zirconium monoarsenide (No. 186)
functional: HSE06
remark: doubtful: it includes the strain energy of another functional's geometry
total energy with respect to the P63/mmc structure: 868.1 meV/atom

AuSn (No. 63)
functional: LAK
remark: doubtful: it includes the strain energy of another functional's geometry
total energy with respect to the P63/mmc structure: 41.12 meV/atom

vanadium aluminum carbide (No. 160)
functional: LDA
remark: doubtful: it includes the strain energy of another functional's geometry
total energy with respect to the P63/mmc structure: 12.57 meV/atom

Rh3Sn (Pm-3m)
functional: HSE06
remark: doubtful: it includes the strain energy of another functional's geometry
total energy with respect to the P63/mmc structure: 14.31 meV/atom

CsCl-type magnesia
functional: PBEsol
total energy with respect to the P63/mmc structure: 673.4 meV/atom

WRu3 (No. 25)
functional: PBEsol
total energy with respect to the P63/mmc structure: 38.51 meV/atom
Poisson's ratio (Hill): 0.271
speed of sound (longitudinal, polycrystalline): 6.320 km s⁻¹
transverse sound velocity v_t of the polycrystalline aggregate: 3.543 km s⁻¹
θ_D from elastic constants: 488.1 K

MgHf2C (R3m)
functional: HSE06
remark: doubtful: it includes the strain energy of another functional's geometry
total energy with respect to the P63/mmc structure: 12.63 meV/atom